DFT results

[MACE-MPA-0+D3(BJ) (machine-learned potential)] monoclinic ordered Hf0.5Zr0.5SSe in C2/m, monoclinic, 2D sheet, thickness of 2 layers: cleaving energy = 0.46 J/m2
[PBEsol+D3(BJ)] triclinic arsenic trisulfide (As2S3) in P-1, triclinic, 2D sheet, 1-layer (remark: doubtful: it includes the strain energy of another functional's geometry): cleaving energy = 0.62 J/m2